DFT results

MoP2 in Cmc21
functional: SCAN+rVV10
density of states within about 0.4 eV of the Fermi level: 0.163 states/eV per atom

AlTa$_2$ in I4/mcm, No. 140, (101) surface plane, 17.8 Å thin film
functional: r2SCAN+SOC
work function: 4.18 eV

MgVO3 in Cmcm, (110) surface, 18.6 Å film
functional: DFT-r2SCAN
surface energy: 1.29 J/m2

PdCo$_2$FeB$_4$ in P$\bar{1}$, No. 2
functional: DFT-HSE06
density of states within about 0.4 eV of the Fermi level: 0.156 states/eV per atom